Computed values

DFT (LDA) run on orthorhombic Al₃Fe₅ (No. 65) finished: lowest optical phonon at the zone centre (negative if imaginary) = 148.6 cm⁻¹